vdW-DF-cx run on CaCu4Zn4 (space group I4/m, #87), (1 0 1) face, 7.6 Å slab finished: E_vac − E_F = 3.68 eV